Computed values

When hexagonal Fe₁₁KO₁₇ (P6₃/mmc) is calculated with r²SCAN+U, the net magnetic moment μ is 0.0 μB per atom.
We ran r2SCAN on the tetragonal Al₄Fe₃Mn(110) surface (P4/mmm) and found that its surface formation energy is 1.8 J m⁻².
When the tetragonal Pt₂Pd₂Ni(105) surface (P4/mmm) is calculated with r2SCAN, the workfunction is 5.2 eV.
We ran r²SCAN+rVV10 on the (100) surface of Tl2Cd5Te8 (I-4m2) and found that its surface formation energy is 0.3 J m⁻².